DFT results

| crystal | space group | functional | absorption cross section per particle volume (C$_{abs}$/V) for a small sphere immersed in water, 400 to 700 nm [μm²/μm³] | absorption cross section per particle volume (C$_{abs}$/V) for a small sphere immersed in water, 700 to 1350 nm [μm²/μm³] |
|---|---|---|---|---|
| A15 Ti3Ir | Pm-3n | DFT (r2SCAN) | 15 | 4.0 |